Q: What does r²SCAN give for TiS (P-6m2)?
A: The enthalpy of formation is -1.7 eV per atom.
Experiment gives TiS (P63/mmc) a formation enthalpy of -282.1 kJ/mol (298.15 K).

Task: estimate the r²SCAN result for hexagonal LiGdGa (No. 189).
Answer: enthalpy of formation -0.4 eV per atom

Task: estimate the r²SCAN result for hexagonal YPt3Ga2 (No. 183).
Answer: enthalpy of formation -1.0 eV per atom

Task: estimate the r²SCAN result for monoclinic Ca2ZnGe (No. 11).
Answer: enthalpy of formation -0.6 eV per atom

Q: What does HSEsol give for hexagonal LiSrP (No. 187)?
A: The enthalpy of formation is -1.0 eV per atom.

Task: estimate the r²SCAN result for monoclinic Th2Ni3S2 (No. 14).
Answer: enthalpy of formation -1.1 eV per atom

Task: estimate the r²SCAN result for tetragonal BaSrBi (No. 139).
Answer: enthalpy of formation -1.0 eV per atom

Q: What does r2SCAN+rVV10 give for orthorhombic Ta5ReSe3 (No. 59)?
A: The enthalpy of formation is -0.5 eV per atom.

Task: estimate the r²SCAN result for tetragonal CsNa2VO4 (No. 121).
Answer: enthalpy of formation -2.3 eV per atom

Q: What does r²SCAN give for cubic double perovskite Ba2YIrO6?
A: The enthalpy of formation is -2.6 eV per atom.

Task: estimate the r²SCAN result for hexagonal Ce2PtSi3 (No. 191).
Answer: enthalpy of formation -1.1 eV per atom

Task: estimate the r²SCAN result for triclinic CuRhTeSe3 (No. 2).
Answer: enthalpy of formation -0.3 eV per atom

Task: estimate the r²SCAN result for orthorhombic Fe2SiN3 (No. 36).
Answer: enthalpy of formation -0.5 eV per atom

Task: estimate the r²SCAN result for NaCaRh4As4 (P4/mmm).
Answer: enthalpy of formation -0.7 eV per atom

Q: What does r²SCAN give for NiPt5Be (P4/mmm)?
A: The enthalpy of formation is -0.2 eV per atom.

Task: estimate the r2SCAN+U result for triclinic FeCrO3(PO4) (No. 1).
Answer: enthalpy of formation -1.9 eV per atom